When an H atom in an interstitial position near the boundary between monoclinic HfO2(001) and amorphous SiO2 (0.5 Å into the amorphous SiO2 from interface 1, bonded to 1 O at charge +1, bonded to 2 Hf at charge -1) is calculated with HISS (remark: one site in one model; a metastable level in HSE06; the H stays a proton, with its electrons on the stack's own atoms; its depth differs with its charge; the same calculation in HSE06 missed its lab check), the Et − EV (0/-1, m-HfO2) is 3.84 eV.